First-principles data

compound & space group & theory & result \\
\hline
tetragonal As1 Ge1 Ni2 Sr1 & I4mm & PBEsol & shear modulus μ 40 GPa; modulus of elasticity 104 GPa \\
monoclinic Er3 Pr1 S6 & P2$_1$/m & AMSET (on r2SCAN's bands) & electron mobility μ$_n$ in the solar cell 26.3 cm² V⁻¹ s⁻¹; μ$_h$ in the photovoltaic cell 24.4 cm² V⁻¹ s⁻¹ \\
antiperovskite MgCo$_3$C & Pm$\bar{3}$m & r2SCAN & net magnetization 0.00 μB/atom \\
Ga2Se5 & C2/m & vdW-DF3-opt2 & density 5.15 g cm⁻³; energy relative to competing phases 19 meV atom⁻¹ \\
triclinic Bi1 Mo1 O4 & P$\bar{1}$ & HSE06 & theoretical electronic band gap 1.79 eV \\
hexagonal Na1 Nb1 O2 & P6$_3$/mmc & r2SCAN+rVV10 & shear modulus μ 116 GPa; modulus of elasticity 282 GPa \\
hexagonal Ge1 Ho3 Li1 S7 & P6$_3$ & r2SCAN & ε$_{elec}$ from r2SCAN 6.63 \\
tetragonal Cu1 Ga1 Hg2 S4 & I$\bar{4}$ & HSE06 & theoretical minimum direct band gap 0.98 eV \\